Simulation summary

Compound; Theory; Remark; Thermal conductivity at 300 K from Allen-Feldman theory [W m⁻¹ K⁻¹]; Coefficient of thermal diffusivity at 300 K [mm²/s]
Zn23.2Ga16.7Hf3.9O56.1 glass; r2SCAN+rVV10; "a learned potential made the glass; this method failed its lab check; its conductivities tend to be low"; 0.786; 0.296
Hf12.5La9.1Si9.1Ti4.2O65.2 glass; r2SCAN+rVV10; "a learned potential made the glass; this method failed its lab check; its conductivities tend to be low"; 0.675; 0.301
amorphous Si82P18 oxide; r2SCAN+rVV10; "a learned potential made the glass; this method failed its lab check; its conductivities tend to be low"; 0.882; 0.523
In22.2Sn14.8O63 glass; r2SCAN+rVV10; "a learned potential made the glass; this method failed its lab check; its conductivities tend to be low"; 0.808; 0.326
Ti29.1Nb3.6O67.3 glass; r2SCAN+rVV10; "a learned potential made the glass; this method failed its lab check; its conductivities tend to be low"; 1.14; 0.440
AsSe4 glass; r2SCAN+rVV10; "a learned potential made the glass; this method failed its lab check; its conductivities tend to be low"; 0.138; 0.106
Ta19.5Hf10.5O69.9 glass; r2SCAN+rVV10; "a learned potential made the glass; this method failed its lab check; its conductivities tend to be low"; 0.690; 0.305
amorphous Ge8Se61S31; r2SCAN+rVV10; "a learned potential made the glass; this method failed its lab check; its conductivities tend to be low"; 0.129; 0.0995
GeSiSeS glass (atomic ratio Ge:Si:Se:S = 29:30:22:19); r2SCAN+rVV10; "a learned potential made the glass; this method failed its lab check; its conductivities tend to be low"; 0.240; 0.165
In34.4Si4.7O60.9 glass; r2SCAN+rVV10; "a learned potential made the glass; this method failed its lab check; its conductivities tend to be low"; 0.708; 0.294
amorphous Sb27As17Si12Se44; r2SCAN+rVV10; "a learned potential made the glass; this method failed its lab check; its conductivities tend to be low"; 0.140; 0.108
amorphous Hf72Si19Zr9 oxynitride with 50% N; r2SCAN+rVV10; "a learned potential made the glass; this method failed its lab check; its conductivities tend to be low"; 0.757; 0.317
La36.2Si4.9O48.3N10.6 glass; r2SCAN+rVV10; "a learned potential made the glass; this method failed its lab check; its conductivities tend to be low"; 0.689; 0.343
amorphous Si77K23 oxide; r2SCAN+rVV10; "a learned potential made the glass; this method failed its lab check; its conductivities tend to be low"; 0.712; 0.434
La20.7Hf17.6O52.4N9.3 glass; r2SCAN+rVV10; "a learned potential made the glass; this method failed its lab check; its conductivities tend to be low"; 0.749; 0.337
Nb18Ga14.8O67.2 glass; r2SCAN+rVV10; "a learned potential made the glass; this method failed its lab check; its conductivities tend to be low"; 0.687; 0.329